First-principles data

Calculations on the band of the antisymmetric Si-O stretch of OH bonded to Si (one mode per cell) at the reacting site before the step (O)2Hf(NEtMe)2* + H2O → (O)2Hf(NEtMe)(OH)* + HNEtMe (earlier: Hf(NEtMe)4 binds at O-H and loses NEtMe as HNEtMe, then the grafted group loses NEtMe as HNEtMe to another O-H) on amorphous SiO2 surface model (OH coverage = 4.1 nm⁻²) (1.5 nm² surface cell) with r2SCAN+rVV10 (remark: such values missed their lab check in r2SCAN+rVV10; one small patch, and a learned potential made the glass) yield a harmonic frequency of 1018 cm⁻¹.